r2SCAN run on Ta2TiLu2Si4 [No. 62] finished: net spin moment = 0.0 μB per atom
r2SCAN run on AlCoGeO5(1 0 -2) surface [No. 2], no spin finished: E_surf = 1.6 J/m^2
r2SCAN run on Pt4Ir2Rh2P3 [No. 109] finished: bulk elastic modulus = 255 GPa
r2SCAN run on Zn4Co7Si [No. 71] finished: average volume per atom = 11 Å³/atom